DFT results

Compound	Symmetry	Method	Effective mass of electrons [m_0]
Cd3ZnSe4	P-4m2	BLYP	0.05
B7NP6	I-4m2	r²SCAN+rVV10	0.33
SSe3SnZn2	No. 8	SG4	0.14
Hf2O7Sc2	No. 12	HSE	0.56